First-principles data

ordered In0.5Al0.5N in P3m1
functional: r2SCAN
C13: 101.2 GPa
C33: 337.5 GPa
C44: 64.07 GPa
Poisson's ratio (Hill): 0.297
theoretical Vickers hardness (Hv, empirical model): 11.86 GPa
polycrystalline longitudinal sound velocity: 7.069 km s⁻¹

ordered Cd0.5Zn0.5Te in R3m, (0001) in-plane biaxial strain of -1.2%
functional: PBE+D3
reciprocal of the direction-averaged inverse hole effective mass: 0.157 m_0
total energy per atom referenced to zero strain: 2.434 meV per atom
half-trace of the in-plane stress tensor (compression negative): -1.026 GPa